Formula; Space group; System; Method; Remark; Result
In2 Mg1 Ru1; Cmcm; -; SevenNet-0 (machine-learned potential); -; ΔEf -0.12 eV per atom
Sc6TaO12; R-3; -; DFT-PBEsol; -; incompressibility 169 GPa
Al4 In1 Li1 S4 Se4; P-42m; -; PET-OMAD-S (machine-learned potential); -; incompressibility 34 GPa
Ag3 Ga1 Pd4; I4/mmm; (100) slab, 8.3 Å film; DFT-r2SCAN; -; calculated band gap 0.00 eV
BaCaNi4Ge2; P-6m2; Pt substituting for Ni (6-fold site), 1 in 16; DFT-r2SCAN; -; density of electronic states g(E) within roughly 0.4 eV on either side of the Fermi level 0.583 states/eV per atom
Ag; -; zirconium at a substitutional site, 1 in 27; SCAN+rVV10; doubtful: it includes the strain energy of another functional's geometry; substitutional energy 0.45 eV
Au1 Pt3; P4/mmm; (110) slab, 3.9 Å film; DFT-r2SCAN; -; "average nearest-neighbor distance 2.738 Å; slab thickness between the outermost nuclei 2.102 Å; min. internuclear distance 2.688 Å"
Cl4 F2 Pd1 Rb2; C2/m; copper substitutional on palladium, 1 in 4; vdW-DF; -; calculated electronic gap between occupied and empty levels 0.018 eV